Computed values

BLYP gives LaBiGa2O6 in R3 a ΔEf of -2.04 eV per atom.

DFT-PBE predicts that Au2AgSn in P-6m2 has a ΔEf of 0.08 eV per atom.

DFT-PBEsol gives TaSnS2 in P63/mmc (remark: doubtful: it includes the strain energy of another functional's geometry) a ΔEf of -0.93 eV per atom.

PBE+U gives Ho2Mn3Sb3O14 in C2/m a ΔEf of -2.46 eV per atom.

revPBE predicts that Pb2ZrTiO6 in Fm-3m (remark: doubtful: it includes the strain energy of another functional's geometry) has a ΔEf of -2.18 eV per atom.

r2SCAN+rVV10 predicts that TiTaMo in Imma (remark: doubtful: it includes the strain energy of another functional's geometry) has a ΔEf of -0.06 eV per atom.

MACE-MPA-0 (machine-learned potential) gives Co4GaGe3 in R3 a ΔEf of -0.23 eV per atom.

DFT (r2SCAN) predicts that Ca6PSbCl6 in P4/mmm (remark: doubtful: it includes the strain energy of another functional's geometry) has a ΔEf of -2.22 eV per atom.

DFT (LDA) predicts that CsKCl2 in Cmcm (remark: doubtful: it includes the strain energy of another functional's geometry) has a ΔEf of -2.10 eV per atom.

DFT-PBE predicts that ZnGeAl in P4mm has a ΔEf of 0.18 eV per atom.

DFT-PBEsol predicts that LaBiTi2O6 in P4/mmm has a ΔEf of -2.72 eV per atom.

r2SCAN+rVV10 predicts that In3O4 in Fd-3m has a ΔEf of -1.70 eV per atom.

DFT-PBEsol predicts that LaTaO4 in Cmmm has a ΔEf of -3.08 eV per atom.

PBE+D3(BJ) gives Hg8S4Te3Se in P3m1 (remark: doubtful: it includes the strain energy of another functional's geometry) a ΔEf of -0.11 eV per atom.

PW91 predicts that InAlO3 in R32 (remark: doubtful: it includes the strain energy of another functional's geometry) has a ΔEf of -2.28 eV per atom.

DFT-PBEsol gives Cs2AgCuO2 in C2/m a ΔEf of -0.87 eV per atom.